DFT results

According to GGA-PBE, Ta2VSi6 (space group C222) has a formation enthalpy of -0.46 eV atom⁻¹. According to GGA-PBE, TaZr2C3 (space group P-6m2) (remark: doubtful: it includes the strain energy of another functional's geometry) has a formation enthalpy of -0.62 eV atom⁻¹.